First-principles data

Within ωB97M-V (Psi4), the insertion of AlCl into H3Si-OH is found to have an entrance-channel well depth of 29.89 kJ/mol, an E(TS) − E(separated reactants) for insertion of 47.18 kJ/mol and an energy of reaction of -105.72 kJ/mol.

the insertion of SiCl2 into ClH2Si-Cl was studied in ωB97M-V (PySCF), where its entrance-channel well depth equals 14.25 kJ/mol, its E(TS) − E(separated reactants) for insertion equals 46.25 kJ/mol and its energy of reaction equals -122.80 kJ/mol.

Within CCSD(T) at the basis limit, the insertion of BF into the H3Si–OH bond is found to have an entrance-channel well depth of 3.59 kJ/mol, an E(TS) − E(separated reactants) for insertion of 34.94 kJ/mol and an energy of reaction of -228.55 kJ/mol.

Within OrbMol (a learned potential, on PBE0 structures), the insertion of CCl(OCH3) into the H3Ge–PH2 bond is found to have an entrance-channel well depth of 9.50 kJ/mol, an E(TS) − E(separated reactants) for insertion of 77.68 kJ/mol and an energy of reaction of -158.86 kJ/mol.

the insertion of AlF into the H3Sn–OH bond was studied in OrbMol (a learned potential, on PBE0 structures), where its entrance-channel well depth equals 84.13 kJ/mol, its E(TS) − E(separated reactants) for insertion equals -47.34 kJ/mol and its energy of reaction equals -133.87 kJ/mol.

the insertion of AlF into H3Ge-OSiH3 was studied in MP2 (PySCF), where its entrance-channel well depth equals 32.12 kJ/mol, its E(TS) − E(separated reactants) for insertion equals 11.28 kJ/mol and its energy of reaction equals -213.93 kJ/mol.

the insertion of AlF into H3Ge-OH was studied in CCSD(T) (PySCF, basis: jun-cc-pV(T+d)Z, threshold: 3e-05), where its entrance-channel well depth equals 43.80 kJ/mol, its E(TS) − E(separated reactants) for insertion equals 10.99 kJ/mol and its energy of reaction equals -194.26 kJ/mol.

the insertion of SiF2 into the H3Si–PH2 bond was studied in CCSD(T) at the basis limit, where its entrance-channel well depth equals 12.95 kJ/mol, its E(TS) − E(separated reactants) for insertion equals 85.64 kJ/mol and its energy of reaction equals -127.39 kJ/mol.

the insertion of AlH into H3Si-AsH2 was studied in r2SCAN (PySCF), where its entrance-channel well depth equals 37.14 kJ/mol, its E(TS) − E(separated reactants) for insertion equals 9.57 kJ/mol and its energy of reaction equals -168.70 kJ/mol.

Within OrbMol (a learned potential, on PBE0 structures), the insertion of SiHCl into the ClH2Si–NH2 bond is found to have an entrance-channel well depth of 80.13 kJ/mol, an E(TS) − E(separated reactants) for insertion of -22.74 kJ/mol and an energy of reaction of -171.14 kJ/mol.

the insertion of AlCl into the H3CH2Si–OH bond was studied in CCSD(T) (PySCF, basis: jun-cc-pV(T+d)Z), where its entrance-channel well depth equals 31.15 kJ/mol, its E(TS) − E(separated reactants) for insertion equals 56.34 kJ/mol and its energy of reaction equals -103.44 kJ/mol.

H3Si–F bond activation via Al(OH) insertion was studied in ωB97M-V (Psi4, def2-TZVPD), where its entrance-channel well depth equals 11.81 kJ/mol, its E(TS) − E(separated reactants) for insertion equals 64.10 kJ/mol and its energy of reaction equals -114.28 kJ/mol.